cubic AuSb [Fm-3m], neutral antimony vacancy, 32-atom supercell, Sb-rich conditions
functional: r2SCAN
E_f: 1.1 eV

tetragonal GaPtSi [P4/nmm], neutral platinum-on-silicon antisite defect, 24-atom cell, μ_i = μ_i(pure element)
functional: HSE06
remark: doubtful: it includes the strain energy of another functional's geometry
E_f: 0.9 eV

orthorhombic ordered InP0.75As0.25 [Pmm2], neutral indium vacancy (next to 4 P), 32-atom cell, μ_i = μ_i(pure element)
functional: SevenNet-0 (machine-learned potential)
E_f: 2.5 eV

monoclinic ordered Sn0.25Si0.75 [C2/m], neutral tin self-interstitial, 32-atom supercell, Si-rich conditions
functional: LDA
remark: doubtful: it includes the strain energy of another functional's geometry
E_f: 1.5 eV

orthorhombic Hg2Cd4S5Te [C222], neutral tellurium-on-sulfur antisite defect (site 1 of 3), 24-atom cell, μ_i = μ_i(pure element)
functional: HSE06
remark: doubtful: it includes the strain energy of another functional's geometry
E_f: 0.4 eV

tetragonal Au4Ni3 [I4/mmm], neutral nickel vacancy (13-fold site), 35-atom supercell, Ni-rich conditions
functional: PET-OMat-S (machine-learned potential)
E_f: 0.6 eV

rhombohedral magnesium orthogermanate [R-3], neutral magnesium vacancy (site 2 of 2), 42-atom cell, μ_i = μ_i(pure element)
functional: LDA
remark: doubtful: it includes the strain energy of another functional's geometry
E_f: 8.6 eV

LaScNi10 [Pmmm], neutral Ni vacancy (site 1 of 5), 24-atom cell, from the pure elements
functional: PET-OMat-S (machine-learned potential)
E_f: 1.6 eV

tetragonal FeCd4OSe4 [I-4], neutral cadmium vacancy, 30-atom cell, μ_i = μ_i(pure element)
functional: LDA
remark: doubtful: it includes the strain energy of another functional's geometry
E_f: 1.7 eV

Hf2ZrNbN4 [P4/mmm], neutral Nb vacancy, 32-atom cell, from the pure elements
functional: OFR2
remark: doubtful: it includes the strain energy of another functional's geometry
E_f: 0.6 eV

monoclinic W2Nb2S5Se3 [Cm], neutral selenium vacancy (site 3 of 3), 24-atom cell, μ_i = μ_i(pure element)
functional: rev-vdW-DF2
remark: doubtful: it includes the strain energy of another functional's geometry
E_f: 3.3 eV

cubic Co5Nb [F-43m], neutral boron interstitial, 24-atom supercell, Nb-rich conditions
functional: HSE06
remark: doubtful: it includes the strain energy of another functional's geometry
E_f: 1.4 eV

orthorhombic germanium(IV) oxide [Pna21], neutral hydrogen interstitial, 24-atom supercell, O-rich conditions
functional: r2SCAN
E_f: 1.9 eV

cubic Nb4BaLi3O12 [Im-3], neutral oxygen self-interstitial, 40-atom cell, μ_i = μ_i(pure element)
functional: PBEsol
E_f: -0.8 eV

Ca3Ga4Al2 [C2/m], neutral Al-on-Ca antisite (13-fold site), 27-atom cell, from the pure elements
functional: HSE06
remark: doubtful: it includes the strain energy of another functional's geometry
E_f: 1.9 eV

In3Ga5Sb8 [Pmm2], neutral Sb vacancy (site 1 of 6), 32-atom cell, from the pure elements
functional: LDA
remark: doubtful: it includes the strain energy of another functional's geometry
E_f: 3.0 eV

trigonal CrW2S4Se2 [P3m1], neutral sulfur vacancy (site 3 of 4), 36-atom cell, μ_i = μ_i(pure element)
functional: LDA
remark: doubtful: it includes the strain energy of another functional's geometry
E_f: 4.1 eV

tetragonal SnCu4Sr2Ge3 [P-4m2], neutral copper vacancy (site 2 of 3), 30-atom cell, μ_i = μ_i(pure element)
functional: r2SCAN
E_f: 1.0 eV

tetragonal Cu2MoTi5 [I4/mmm], neutral copper vacancy, 32-atom cell, μ_i = μ_i(pure element)
functional: HSE06
remark: doubtful: it includes the strain energy of another functional's geometry
E_f: 1.4 eV

tetragonal InRh4TiMg2 [P4/mmm], neutral titanium vacancy, 32-atom cell, μ_i = μ_i(pure element)
functional: r2SCAN
E_f: 4.8 eV

Zr5Sn3S [P63/mcm], neutral Zr vacancy (17-fold site), 36-atom cell, from the pure elements
functional: PBEsol
E_f: 2.6 eV

Ga6PAs5 [P31m], neutral Ga vacancy (site 3 of 3), 36-atom cell, from the pure elements
functional: r2SCAN
remark: doubtful
E_f: 3.5 eV

orthorhombic Cr2MnTeO8 [Cmmm], neutral manganese-on-chromium antisite defect, 24-atom cell, μ_i = μ_i(pure element)
functional: r2SCAN+rVV10
remark: not the ground state
E_f: 0.7 eV

hexagonal AlInLa [P-6m2], neutral aluminum vacancy, 36-atom cell, μ_i = μ_i(pure element)
functional: r2SCAN
remark: doubtful: it includes the strain energy of another functional's geometry
E_f: 1.0 eV

Ni2Cu3Al3 [P-62m], neutral C interstitial, 24-atom cell, from the pure elements
functional: MS-PBEl
remark: doubtful: it includes the strain energy of another functional's geometry
E_f: 2.4 eV

monoclinic BiLaRb2S4 [P2/m], neutral bismuth-on-lanthanum antisite defect, 32-atom cell, μ_i = μ_i(pure element)
functional: LDA
remark: doubtful: it includes the strain energy of another functional's geometry
E_f: 4.5 eV

orthorhombic ordered CoGa0.25Al0.75 [Pmmm], neutral aluminum vacancy (site 1 of 2), 32-atom cell, μ_i = μ_i(pure element)
functional: SevenNet-l3i5 (machine-learned potential)
E_f: 3.3 eV

tetragonal SnInMg14 [P4/mmm], neutral magnesium vacancy (site 3 of 5), 32-atom cell, μ_i = μ_i(pure element)
functional: HSE06
remark: doubtful: it includes the strain energy of another functional's geometry
E_f: 0.6 eV

orthorhombic RbPS3 [Immm], neutral sulfur-on-phosphorus antisite defect, 40-atom cell, μ_i = μ_i(pure element)
functional: HSE06
E_f: 3.1 eV

triclinic Ge6SSe4Te [P1], neutral germanium vacancy (site 4 of 6), 24-atom cell, μ_i = μ_i(pure element)
functional: PET-MAD-S 1.6 (machine-learned potential)
E_f: 0.1 eV

monoclinic SrBaSiO4 [P21/m], neutral strontium vacancy, 28-atom cell, μ_i = μ_i(pure element)
functional: r2SCAN
E_f: 9.2 eV

tetragonal Ga8RhSc2 [P4/mmm], neutral gallium vacancy (site 1 of 3), 33-atom cell, μ_i = μ_i(pure element)
functional: PET-OMAD-S (machine-learned potential)
E_f: 0.9 eV